Q: What does r²SCAN give for a neutral Mo vacancy (V_Mo) (site 2 of 3) in Mo5Ag (C2/m) (silver-rich, 36 atoms/cell)?
A: The E_f is 3.1 eV.